First-principles data

When RuAl in Pm-3m, #221 ((111) biaxial tension, equal in-plane strains, zero out-of-plane normal stress) is calculated with r2SCAN meta-GGA (remark: run without spin, though a magnetic state lies lower at the highest stress; past the first instability in r2SCAN), the in-plane normal stress component parallel to [1-10] at the stress maximum (positive if tensile) is 37.2 GPa, the in-plane normal stress perpendicular to [1-10] at maximum stress (tension positive) is 37.2 GPa, the d_min(Ru–Al) at peak stress (neighbor pairs of the unstrained lattice) is 2.41 Å, the max. Ru-Al interatomic distance at max. stress (zero-strain neighbor list) is 3.03 Å, the min. Ru-Ru distance at max. stress (neighbors defined at zero strain) is 3.33 Å and the d_max(Ru–Ru) at peak stress over the neighbour pairs of the undeformed lattice is 3.33 Å.

We ran r2SCAN+rVV10 on adsorbed HfF4 on bare Co(0001) (intact molecule, surface coverage 1.19 nm^-2) and found that its min. d(Hf–Co), adsorbate Hf to surface Co is 2.92 Å, its min. d(F–Co), adsorbate F to surface Co is 2.09 Å and its largest Hf-F bond length change, adsorbed minus free molecule is 0.127 Å.

When Ni on Si's site in 3C-SiC in F-43m (charge +2, no free-carrier scattering) is calculated with PBEsol (partly with r2SCAN force constants) + T-matrix and Boltzmann transport (remark: the same calculation in r2SCAN missed its lab check on dopants that give free carriers; the defect's scattering is probably a little low; may not be converged in the phonon mesh; from a small supercell, whose images affect the defect strongly), the κ_L at 300 K with 1 × 10¹⁷ defects/cm³ is 481 W/m·K, the 300 K lattice thermal conductivity at a defect density of 1E18 cm-3 is 469 W/m·K, the phonon thermal conductivity at 300 K and a defect density of 1 × 10¹⁹ cm⁻³ is 396 W/m·K, the lattice thermal conductivity at 300 K for a defect concentration of 1 × 10²⁰ cm⁻³ is 227 W/m·K and the phonon thermal conductivity at 300 K and a defect density of 1 × 10²¹ cm⁻³ is 96.0 W/m·K.

When the Br_Ge defect in Ge is calculated with r2SCAN meta-GGA, the number of unpaired electrons per defect of charge +2 is 1, the number of unpaired electrons per defect of charge +1 is 0.0, the number of unpaired electrons per defect of charge 0 is 1, the number of unpaired electrons per defect of charge -1 is 0.0, the m_loc(Br), q = +2, PAW-sphere projection is 0.07 μB and the m_loc(Br), q = 0, PAW-sphere projection is 0.06 μB.

When gaseous ZrCl4 (name: zirconium tetrachloride) is calculated with PBE0-D3(BJ)//ωB97X-D3(BJ) (remark: not checked against measurements), the adiabatic ionization energy is 11.11 eV, the vertical electron affinity is 1.06 eV, the adiabatic electron affinity (EA_a) is 1.58 eV and the anion vertical detachment energy is 2.23 eV.

When ZrO2:Al,Gd (P21/c monoclinic), Al on 3.12% and Gd on 3.12% of cation sites, compensating vacancies on 1.56% of O sites (0 GPa, Zr30AlGdO63 quasirandom supercell, single configuration) is calculated with r2SCAN+rVV10, the ρ is 5.827 g/cm3 and the effective polar vibrational mode frequency is 344 cm⁻¹.

When one In atom on free-standing graphene with a divacancy whose 4 rim atoms are replaced by N is calculated with RPBE on r2SCAN+rVV10 geometries (remark: not checked against measurements; leaving the opening costs more), the E_b for penetration through the sheet, from the landing site is 1.66 eV.

When alpha-cristobalite SiO2(101) bearing 4.9 × 10¹⁴ F atoms/cm², after subsequent adsorption of 3.7 × 10¹⁴ HF molecules/cm² (in-plane supercell area: 1.63 nm2) is calculated with r2SCAN+rVV10 (remark: a rebuilt layer, which a real surface needn't reach; from a provisional projection), the initial mean ICOHP of intact O–Si backbonds, surface O later bonded to 1 added H is -9.09 eV and the average O-Si back-bond ICOHP after surface modification (unbroken bonds, surface O with 1 added H) is -9.44 eV.

We ran r2SCAN+rVV10 on Ru(EtCp)2 adsorbed on AlN(0001), with NH2 on three in four of the top Al atoms and NH3 on the rest (intact molecule, surface coverage 1.00 nm^-2) (remark: not checked against measurements; the slab has an unscreened polarization field) and found that its E_slab+ads − E_slab − E_ads,free is -0.74 eV.

When the reaction MoF2Cl3⁺(g) → MoFCl3(g) + F⁺(g) is calculated with ωB97M-V//ωB97X-D3(BJ) (remark: not checked against measurements), the E_diss at 0 K is 11.28 eV.

We ran rev-vdW-DF2 on the reaction SiBr2I* → SiBrI* + Br* on Si-terminated hexagonal MoSi2(10-11) (remark: the surface itself rearranges) and found that its Br–Si distance in the transition state, breaking bond is 2.89 Å, its abs(ν_imag) at the TS, rigid slab is 109 cm⁻¹, its net atomic Bader charges summed over the adsorbate in the transition state is -0.54 e and its ΔZPE‡ (forward) is -0.02 eV.

When the reaction cyclo[CH(SiI3)CHCHCHCH]* → cyclo[CH(SiI2)CHCHCHCH]* + I* on Si-terminated C49-TiSi2(021) (axes a < c < b) is calculated with harmonic transition-state theory on r2SCAN+rVV10//rev-vdW-DF2 (remark: the same calculation in rev-vdW-DF2 missed its lab check on barriers), the log10(k_f/s⁻¹) at 200 °C is 6.5, the log10(k_f/s⁻¹) at 300 °C is 7.6, the log10(k_f/s⁻¹) at 400 °C is 8.4, the log10 of the reverse reaction rate per site in s⁻¹ at unit coverages and 300 °C is -1.5 and the log₁₀ of the surface reaction probability per collision from the gas phase at 300 °C is -0.1.

When the ligand transfer F* + AlCl(CH3)2 → Cl* + AlF(CH3)2, which hands Cl to a top Al atom (originally bonded to 3 O and 3 F) on fluorinated α-Al2O3(0001) with 15.3 F/nm² (in-plane supercell area: 1.37 nm2) is calculated with r2SCAN+rVV10 (remark: a surface atom is also pulled from its site; the product has a lower form), the ZPVE correction to ΔE_rxn (separated products relative to separated reactants) is -0.03 eV.

We ran transition-state theory on r2SCAN+rVV10 on trichloro(cyclopentadienyl)hafnium adsorbed on pristine Mo(110) (supercell area 1.12 nm², p_gas = 10 Pa) (remark: the adsorbed molecule has a nearly broken bond) and found that its log10(θ) at adsorption-desorption equilibrium for the intact molecule, 250 °C, reactions ignored is 0.0.

We ran HSE06 ΔSCF on r2SCAN+rVV10 geometries on a surface Zn atom (bonded to 3 O, and to Cl of the adsorbate; 1.6 Å below the adsorbate-free surface's top heavy atom) beside intact adsorbed ZnCl2 on clean surface of InGaZnO4 in the amorphous phase (adsorption density 0.86 nm⁻²) (remark: its lab check passed, but had no case like this; one small patch, and a learned potential made the glass) and found that its Zn 2p3/2 BE shift from the substrate signal is 0.66 eV.

When the reaction NH2* + toluidine → C7H8N* + NH3 (toluidine = p-toluidine) on amorphous Si3N4 with surface densities of 4.3 NH2 and 4.3 NH per nm² (supercell area 1.16 nm², p_gas = 10 Pa) is calculated with transition-state theory on ωB97M-V//r2SCAN+rVV10 (remark: r2SCAN+rVV10 missed its lab check on sticking probabilities; crowded by its periodic images; its edge-sharing tetrahedra may be unusually reactive; one patch of a glass that a learned potential made; the slab has a lower form; with estimated vibrations), the log10 of the forward rate constant from the adsorbed state (s⁻¹) at 250 °C is -6.7.

When a free-standing 1.2 nm thick (110) film of CoAl in Pm-3m, #221 (slab of 6 atomic layers, ordered Cl adlayer (8.9 atoms/nm²) on the top surface) is calculated with DFT (PBEsol), the Fermi-level DOS normalized per conductor atom is 0.452 states/(eV atom).

When an O atom (bonded to 2 Ga and 1 Zn at 1.79 to 2.05 Å) in a-Ga-Zn-O (cation ratio Ga:Zn = 5:1) (pristine structure from quench run 2) is calculated with r2SCAN meta-GGA (remark: such values missed their lab check; a learned potential made the glass), the ¹⁷O quadrupolar coupling constant C_Q is 5.30 MHz and the quadrupolar asymmetry parameter η_Q is 0.60.

We ran B3LYP-D4/C-PCM on the second transition state in the aqueous cleavage of the Si-N bond of Si(NH2)3-N(SiH3)2 (a cluster model of silicon nitride) by acetic acid (3 further explicit waters, etchant at 1 mol/L, associative path; at this point: 3 H transfers) and found that its Si–N_LG distance (LG: leaving group) is 1.770 Å and its imaginary frequency magnitude is 696 cm⁻¹.

We ran optB88-vdW//rev-vdW-DF2 on H atom transfer from adsorbed CH2CC to the Si-terminated NbSi2(10-12) surface, leaving CHCC* (remark: the same calculation in rev-vdW-DF2 missed its lab check) and found that its E_TS − E_IS, with the adsorbed reactant as initial state is 0.87 eV.

We ran HSE06 hybrid DFT on wurtzite Al0.67Sc0.33N with C and O substituting for 2.08% and 2.08% of the anions, respectively (0 GPa, Al32Sc16CN46O quasirandom supercell, single configuration) (remark: the same calculation in r2SCAN+rVV10 missed its lab check) and found that its ε_xx^∞ (x ⊥ c) is 4.76 and its optical dielectric constant along the c-axis is 5.03.

We ran B2GP-PLYP-D3(BJ)//ωB97X-D3(BJ) on gaseous YF (name: yttrium monofluoride) (remark: not checked against measurements; more diffuse functions might bind the anion more) and found that its adiabatic electron affinity (EA_a) is 0.11 eV and its anion vertical detachment energy is 0.13 eV.

We ran harmonic transition-state theory on rev-vdW-DF2 on the reaction EtCpH* → (EtCp)* + H* on Si-terminated NiSi2(111) (EtCpH: 1-ethylcyclopentadiene) (remark: this method missed its lab check on barriers) and found that its log10(k_f/s⁻¹) at 200 °C is 4.3, its log10(k_f/s⁻¹) at 300 °C is 6.1, its log10(k_f/s⁻¹) at 400 °C is 7.3, its log10 of the reverse reaction rate per site in s⁻¹ at unit coverages and 300 °C is 5.9 and its log₁₀ of the surface reaction probability per collision from the gas phase at 300 °C is -0.6.

When the dissociative (e,2e) reaction of gas-phase ReO2 leading to neutral ReO and the O⁺ ion is calculated with CCSD(T)//ωB97X-D3(BJ) (remark: not checked against measurements; a ground state's spin is unsure; lacks the spin-orbit correction), the thermodynamic threshold energy at 0 K is 20.31 eV.